Computed values

BeTe (F-43m) was studied in AFQMC on cohesion (with the RPA's size correction), where its cohesive energy from auxiliary-field quantum Monte Carlo equals 3.49 eV/atom and its relative correlation contribution to the cohesive energy equals 35 %. In the lab, it shows a cohesive energy of 661 kJ/mol (heats of formation).
Within AFQMC on cohesion (with the RPA's size correction), SrSeO3 (P21/m) is found to have a cohesive energy from auxiliary-field quantum Monte Carlo of 4.60 eV/atom and a relative correlation contribution to the cohesive energy of 47 %.